Calculated properties

Compound	Space group	Case	Functional	Remark	Result
tetragonal Ga$_2$Au$_2$Ba	P4/nmm, No. 129	-	DFT (PBEsol)	-	calculated energy gap 0.00 eV
orthorhombic HgAuCsTeSe	Aem2, No. 39	(1+1) SL	PET-OMat-S (machine-learned potential)	-	volume per atom 37.0 Å³ per atom
tetragonal ordered Cr$_4$In$_{0.5}$Ga$_{0.5}$	P4/m, No. 83	(1+1) SL	r2SCAN meta-GGA	not the ground state; doubtful	volume per atom 12.4 Å³ per atom
tetragonal MnMgSe$_2$	P4/mmm, No. 123	(1+1) SL	rSCAN	not the ground state	maximum atom-resolved spin moment 4.489 μ_B